{"formula": "PtSi (011) deposited on Si (111)", "xc": "r²SCAN+rVV10", "shortest film–substrate distance [angstrom]": 2.31, "interfacial dipole [eV]": -0.0464}
{"formula": "BaSe (100) deposited on SiC (100) (F4̄3m)", "xc": "r²SCAN+rVV10", "shortest film–substrate distance [angstrom]": 2.02}
{"formula": "LaSe (100) deposited on BeSiN₂ (010)", "xc": "r²SCAN+rVV10", "shortest film–substrate distance [angstrom]": 2.41, "interfacial dipole [eV]": -2.06}
{"formula": "Al (100) deposited on AgInO₂ (011̄2)", "xc": "r²SCAN+rVV10", "shortest film–substrate distance [angstrom]": 1.74, "interfacial dipole [eV]": 0.0375}